Simulation summary

Calculations on the band of the antisymmetric deformation of CH3 bonded to C (mixed with the scissor of CH2 bonded to two C; 2 modes per cell) at the reacting site after the step O-H* + O-Si(nPr)Cl2* → (O)2Si(nPr)Cl* + HCl (earlier: Si(nPr)Cl3 binds at O-H and loses Cl as HCl) on a-SiO2 surface at a coverage of 4.1 OH/nm² (slab model with a cell area of 1.5 nm²) with PBEsol (remark: not checked against measurements; one small patch, and a learned potential made the glass; the product may have lower forms) yield a surface-normal component of the infrared intensity per cell of 3.9 km/mol.